First-principles data

Compound  Symmetry  Functional  Remark  Result
Y4O4S3  Amm2, no. 38  DFT-r2SCAN  -  lattice thermal conductivity along a at 300 K by the Boltzmann equation in r2SCAN 7.58 W/(m K); lattice thermal conductivity along b at 300 K by the Boltzmann equation in r2SCAN 9.61 W/(m K); lattice thermal conductivity along c at 300 K by the Boltzmann equation in r2SCAN 3.82 W/(m K); free path beyond which half of the heat is carried at 300 K by the Boltzmann equation in r2SCAN 22.0 nm; mean lattice thermal conductivity with one isotope of each element at 300 K by the Boltzmann equation in r2SCAN 7.03 W/(m K); share of the heat-carrying phonons' scattering that is by four-phonon collisions at 300 K by the Boltzmann equation in r2SCAN 5.2 %
ordered ZnTe0.5Se0.5  R3m, no. 160  r²SCAN+rVV10  -  lattice thermal conductivity along a at 300 K by the Boltzmann equation in r2SCAN 12.27 W/(m K); lattice thermal conductivity along b at 300 K by the Boltzmann equation in r2SCAN 12.27 W/(m K); lattice thermal conductivity along c at 300 K by the Boltzmann equation in r2SCAN 11.51 W/(m K); free path beyond which half of the heat is carried at 300 K by the Boltzmann equation in r2SCAN 99.3 nm; mean lattice thermal conductivity with one isotope of each element at 300 K by the Boltzmann equation in r2SCAN 12.54 W/(m K); share of the heat-carrying phonons' scattering that is by four-phonon collisions at 300 K by the Boltzmann equation in r2SCAN 17.6 %
MoN2  P-6m2, no. 187  DFT-r2SCAN  -  lattice thermal conductivity along a at 300 K by the Boltzmann equation in r2SCAN 143.19 W/(m K); lattice thermal conductivity along b at 300 K by the Boltzmann equation in r2SCAN 143.19 W/(m K); lattice thermal conductivity along c at 300 K by the Boltzmann equation in r2SCAN 181.15 W/(m K); free path beyond which half of the heat is carried at 300 K by the Boltzmann equation in r2SCAN 298.7 nm; mean lattice thermal conductivity with one isotope of each element at 300 K by the Boltzmann equation in r2SCAN 213.33 W/(m K); share of the heat-carrying phonons' scattering that is by four-phonon collisions at 300 K by the Boltzmann equation in r2SCAN 0.7 %
Sr3Al2As4  C2/c, no. 15  DFT-r2SCAN  -  lattice thermal conductivity along a at 300 K by the Boltzmann equation in r2SCAN 1.85 W/(m K); lattice thermal conductivity along b at 300 K by the Boltzmann equation in r2SCAN 1.94 W/(m K); lattice thermal conductivity along c at 300 K by the Boltzmann equation in r2SCAN 1.54 W/(m K); free path beyond which half of the heat is carried at 300 K by the Boltzmann equation in r2SCAN 31.8 nm; mean lattice thermal conductivity with one isotope of each element at 300 K by the Boltzmann equation in r2SCAN 1.78 W/(m K); share of the heat-carrying phonons' scattering that is by four-phonon collisions at 300 K by the Boltzmann equation in r2SCAN 11.0 %
Ba2MgS3  Pnma, no. 62  r²SCAN+rVV10  -  lattice thermal conductivity along a at 300 K by the Boltzmann equation in r2SCAN 2.22 W/(m K); lattice thermal conductivity along b at 300 K by the Boltzmann equation in r2SCAN 3.27 W/(m K); lattice thermal conductivity along c at 300 K by the Boltzmann equation in r2SCAN 1.77 W/(m K); free path beyond which half of the heat is carried at 300 K by the Boltzmann equation in r2SCAN 40.1 nm; mean lattice thermal conductivity with one isotope of each element at 300 K by the Boltzmann equation in r2SCAN 2.45 W/(m K); share of the heat-carrying phonons' scattering that is by four-phonon collisions at 300 K by the Boltzmann equation in r2SCAN 4.7 %
Mg2SnSiN4  I-42m, no. 121  DFT-r2SCAN  -  lattice thermal conductivity along a at 300 K by the Boltzmann equation in r2SCAN 53.08 W/(m K); lattice thermal conductivity along b at 300 K by the Boltzmann equation in r2SCAN 53.08 W/(m K); lattice thermal conductivity along c at 300 K by the Boltzmann equation in r2SCAN 41.86 W/(m K); free path beyond which half of the heat is carried at 300 K by the Boltzmann equation in r2SCAN 213.5 nm; mean lattice thermal conductivity with one isotope of each element at 300 K by the Boltzmann equation in r2SCAN 55.24 W/(m K); share of the heat-carrying phonons' scattering that is by four-phonon collisions at 300 K by the Boltzmann equation in r2SCAN 1.6 %
HgBeTe2  I-42d  DFT-r2SCAN  -  lattice thermal conductivity along a at 300 K by the Boltzmann equation in r2SCAN 1.71 W/(m K); lattice thermal conductivity along b at 300 K by the Boltzmann equation in r2SCAN 1.71 W/(m K); lattice thermal conductivity along c at 300 K by the Boltzmann equation in r2SCAN 1.56 W/(m K); free path beyond which half of the heat is carried at 300 K by the Boltzmann equation in r2SCAN 127.3 nm; mean lattice thermal conductivity with one isotope of each element at 300 K by the Boltzmann equation in r2SCAN 1.66 W/(m K); share of the heat-carrying phonons' scattering that is by four-phonon collisions at 300 K by the Boltzmann equation in r2SCAN 22.0 %
lanthanum orthoferrite (LaFeO3)  -  DFT-r2SCAN  without scattering by spins  lattice thermal conductivity along a at 300 K by the Boltzmann equation in r2SCAN 3.88 W/(m K); lattice thermal conductivity along b at 300 K by the Boltzmann equation in r2SCAN 4.29 W/(m K); lattice thermal conductivity along c at 300 K by the Boltzmann equation in r2SCAN 4.88 W/(m K); mean lattice thermal conductivity with one isotope of each element at 300 K by the Boltzmann equation in r2SCAN 4.36 W/(m K); lattice thermal conductivity in its best direction at 300 K by the Boltzmann equation in r2SCAN 4.88 W/(m K)